Calculated properties

Task: estimate the LDA result for Mg3Hf2ZrIr3In3 [Imm2] (remark: doubtful: it includes the strain energy of another functional's geometry).
Answer: energy of mixing from MgZrIrIn and MgHfIrIn in the F-43m structure -0.506 meV/atom